First-principles data

At the r2SCAN level, tetragonal copper nitroprusside (FeCuC₅N₆O) (+1.2% biaxial strain in the (001) plane) shows a lowest ω_opt(Γ) (< 0 if imaginary) of 23.70 cm^-1.

According to r2SCAN, FrBrCl (space group C2/m) (at 1 GPa) has a lowest ω_opt(Γ) (< 0 if imaginary) of 18.69 cm^-1, an average high-frequency dielectric constant of 3.335 and a n_avg (long-wavelength limit, mean over directions) of 1.826.